Simulation summary

Q: What does LAK on r2SCAN geometries give for an O atom (bonded to 1 In and 2 Ga; to 2 In and 2 Ga without the defect; 3.24 Å from the defect) at an O vacancy holding one H (charge +1; as H on metal; the missing O was bonded to 3 Ga; nearest metals Ga at 1.6 Å, Ga at 2.1 Å, Ga at 2.7 Å, Ga at 2.8 Å and In at 3.3 Å) in InGaZnO4 quenched into the amorphous state at 3 K ps⁻¹ (remark: such values missed their lab check; a learned potential made the glass; includes a lasting rearrangement of the glass)?
A: The quadrupole coupling C_Q of ¹⁷O is 3.16 MHz.